Computed values

TaS₂, ultrathin sheet, biaxially strained in plane by +2% / PBE / work function 5.96 eV
TaInPCl, sheet / HSE03 (remark: doubtful: the step to a band edge, which was taken from another method's bands, may not hold here) / work function 4.30 eV
SbNbSe4, sheet, +3% biaxial strain in its plane / PBE / work function 5.45 eV
VSe₂, ultrathin sheet / PBEsol / work function 5.03 eV
Ga₂SeTe₂, ultrathin sheet / PBEsol (remark: doubtful) / work function 5.36 eV
Ge2P2Te, sheet, -2.4% biaxial strain in its plane / PW91 / work function 4.98 eV
HfZrSe₂Te₂, ultrathin sheet / r2SCAN / work function 5.07 eV
NbS2, sheet / PBEsol / work function 6.12 eV
ZrSnSSe₃, ultrathin sheet / PBE (remark: doubtful) / work function 5.86 eV
Ti₂Sn₂S₇Se, ultrathin sheet / MS2 (remark: doubtful) / work function 6.26 eV
Ge₂MoCrS₆, ultrathin sheet / PBEsol (remark: not the ground state) / work function 5.14 eV
ReWS₃Se, ultrathin sheet, at the lattice parameters of NbWS₃Se / PBE (remark: doubtful) / work function 4.37 eV
WReS₄, ultrathin sheet, uniaxially strained in-plane by -1%, normal to a shortest lattice vector / PBE / work function 4.26 eV
Y₃Se₄, ultrathin sheet / WC (remark: doubtful) / work function 5.24 eV
InCr₂FeO₄I₄, ultrathin sheet / PBE (remark: not the ground state; doubtful) / work function 5.07 eV
TiSe₂, ultrathin sheet / PBEsol / work function 5.34 eV